MoP2 (C2/m) by PBE → centre of the filled Mo d states -3.29 eV